Task: estimate the PBEsol+D3(BJ) result for a Cd_i⁰ center in Cd3ZnTe4 (#215) (32-atom simulation cell, with respect to the elemental phases) (remark: doubtful: it includes the strain energy of another functional's geometry).
Answer: formation energy 1.38 eV

Q: What does GGA-PBEsol give for a Va_Zr⁰ center in ZrVAl6 (#123) (32-atom simulation cell, with respect to the elemental phases)?
A: The formation energy is 1.91 eV.